First-principles data

[PBEsol] monoclinic PbCdS2 [Cm, monoclinic]: average S-site bond length (6 nearest neighbors) = 2.830 Å